First-principles data

[LAK with a full core hole on r2SCAN geometries] amorphous InGaZnO4 (cooled at 270 K/ps), O atom (neighbours Ga at 1.87 Å (which has 4 O), Zn at 1.99 Å (4 O), Zn at 2.07 Å (4 O), Zn at 2.15 Å (6 O)), defect-free, quenched sample 4, 1 eV broadening, energy scale calibrated to ZnO's measured peak (remark: such values missed their lab check; a learned potential made the glass): O K-edge absorption threshold (taken at a cross-section of 0.25 Mb) = 532.28 eV, O K-edge absorption centroid position in the 528–548 eV window = 538.35 eV, energy of the 1st of 2 peaks in the oxygen K-edge X-ray absorption spectrum = 535.4 eV, O K-edge XAS peak position (peak 2 of 2) = 537.2 eV